Formula; System; Theory; Remark; Change in n-type Schottky barrier height, ΔSBH_n (positive with rising EWF) [eV]
H_i in the Mo(110)-electrode/amorphous SiO2/Mo(110)-electrode stack with 1.8 nm⁻² of excess O; at a depth of 3.8 Å into the electrode from interface 1, 8.9×10¹³ cm⁻²; DFT (PBEsol); "one site in one model; includes a wider rearrangement of the stack; only its sign was checked against measurements"; -0.03